First-principles data

compound & symmetry & case & theory & remark & Fermi contact hyperfine parameter a of ¹¹⁵In [MHz] & anisotropic ¹¹⁵In hyperfine interaction constant b (A∥ = a + 2b) [MHz] \\
\hline
bixbyite In2O3 & Ia-3 & Mg on In's site next to Zn on In's site, charge -1, spin 1/2, on the In site with 6 O at a mean 2.18 Å and the In site with 6 O at a mean 2.19 Å, about C1 symmetry, nucleus: In with 6 O at 2.15 to 2.20 Å, 2.17 Å from the atom with the most spin & DD-PBE0 on HSE06 geometries & this charge is never the stable one; the isotropic part lacks core polarization & -112 & -2.87 \\